First-principles data

Zr₆Mo₃W [Amm2] / hybrid DFT (HSE06) (remark: doubtful: it includes the strain energy of another functional's geometry) / alloy formation enthalpy from the I4/mmm parent compounds Zr₃W₂ and Zr₃Mo₂: -0.497 meV/atom